Simulation summary

HSE06 (relaxed in HSE06) gives Cl on O's site in amorphous InGaZnO4 of low density (5.53 g/cm³) (mean over sites) (remark: a learned potential made the glass; not checked against measurements; some of its traps are shallow in r2SCAN, and may ionise in a larger cell) a (+1/-1) charge transition level below the CBM of -0.32 eV.